First-principles data

| Compound | Symmetry | Theory | Ti 3d contribution to N(E$_F$) in states per eV per Ti atom | Ni 3d contribution to N(E$_F$) in states per eV per Ni atom | Si 3p contribution to N(E$_F$) in states per eV per Si atom |
|---|---|---|---|---|---|
| TiNi$_2$Si$_3$ | I4/mmm | r²SCAN | 0.92 | 0.43 | 0.15 |